DFT results

We ran r2SCAN+rVV10 on a shorted capacitor of wurtzite Al0.67Sc0.33N (0001) between Ti-ended TiN(111) electrodes (8 cation planes thick, ordered alloy with zigzag chains of the rarer cation, rock-salt TiN strained to fit the film, abrupt single-domain model, with 2/3 N added for each outermost cation at its top interface, polarized toward the top interface, at the interface that the polarization points away from) (remark: not checked against measurements; the electrode is strained by up to 5.6%) and found that its areal density of N(film)–Ti(electrode) contacts is 25.3 per nm², its shortest N(film)–Ti(electrode) distance is 2.22 Å, its average length of interfacial contacts between N atoms of the film and Ti atoms of the electrode is 2.30 Å, its areal density of Al(film)–Ti(electrode) contacts is 14.5 per nm², its shortest Al(film)–Ti(electrode) distance is 2.63 Å and its average length of interfacial contacts between Al atoms of the film and Ti atoms of the electrode is 2.87 Å.